Task: estimate the one-shot HSE06 on r²SCAN+rVV10 orbitals and geometries result for a Pca2_1 Hf0.5Zr0.5O2 (011) slab in vacuum (12 cation layers) (c as the polar axis, Hf and Zr alternating plane by plane, 1 by 2 supercell of area 75 Å² with 1 O²⁻ shifted to its positive face from its negative face) (remark: not checked against measurements).
Answer: surface energy (mean of both faces) 1.53 J/m², energy relative to the bulk monoclinic (P21/c) phase 364.3 meV per cation and energy of the crystal that it was cut from relative to the bulk monoclinic (P21/c) phase 66.1 meV per cation